{"compound": "KRbPdO₂", "space_group": "C2/m", "method": "DFT (LDA)", "remark": "doubtful: it includes the strain energy of another functional's geometry", "formation energy [eV/atom]": -1.24}
{"compound": "SrAuGe₃", "space_group": "I4mm", "method": "hybrid DFT (HSE06)", "formation energy [eV/atom]": -0.39}
{"compound": "PbCd₃SeTe₃", "space_group": "Pmm2", "method": "DFT (LDA)", "formation energy [eV/atom]": -0.30}
{"compound": "Au₂ZnGeTe₄", "space_group": "I4̄", "method": "BEEF-vdW", "formation energy [eV/atom]": -0.13}
{"compound": "Cd₂SnS₂Te", "space_group": "P3m1", "method": "DFT (r2SCAN)", "formation energy [eV/atom]": -0.47}
{"compound": "AgGaGeS₄", "space_group": "I4̄", "method": "SOGGA", "formation energy [eV/atom]": -0.44}
{"compound": "SiGeSb", "space_group": "P3̄m1", "method": "DFT-PBEsol", "remark": "doubtful: it relaxed to a cell whose proportions differ from the given one's by over 8%", "formation energy [eV/atom]": 0.28}
{"compound": "Fe₃Pt₆Mn₂Ni", "space_group": "C2/m", "method": "DFT-PBEsol", "remark": "not the ground state", "formation energy [eV/atom]": -0.21}
{"compound": "Ru3CuSi2", "space_group": "P4/mmm", "method": "PET-MAD-S 1.6 (machine-learned potential)", "formation energy [eV/atom]": -0.37}
{"compound": "ordered Zn₀.₅Hg₀.₅S", "space_group": "Pmn2₁", "method": "PBEsol+D3(BJ)", "formation energy [eV/atom]": -0.47}
{"compound": "ordered Hg₀.₂Zn₀.₈S₀.₂Te₀.₈", "space_group": "R3m", "method": "PET-MAD-S 1.6 (machine-learned potential)", "formation energy [eV/atom]": -0.53}
{"compound": "Ti3NbCN3", "space_group": "P4/mmm", "method": "mBEEF", "formation energy [eV/atom]": -1.45}